gaseous Mg(SiMe3)Cl, name: chloro(trimethylsilyl)magnesium / ωB97M-V//ωB97X-D3(BJ) / share of the orbital emptied by vertical ionization that lies outside the free atoms' occupied shells: 6 % / root-mean-square radius of the orbital emptied by vertical ionization: 2.1 Å
gaseous Zr(SiH3)(NMe2)3, name: tris(dimethylamido)(silyl)zirconium / ωB97M-V//ωB97X-D3(BJ) / share of the orbital emptied by vertical ionization that lies outside the free atoms' occupied shells: 5 % / root-mean-square radius of the orbital emptied by vertical ionization: 1.8 Å